Calculated properties

1. CaIrIn4 in Pmma, #51: r²SCAN volume per atom 23.3 A^3/atom
2. Bi2SeSCl2 in Pmc21, #26: rev-vdW-DF2 volume per atom 27.2 A^3/atom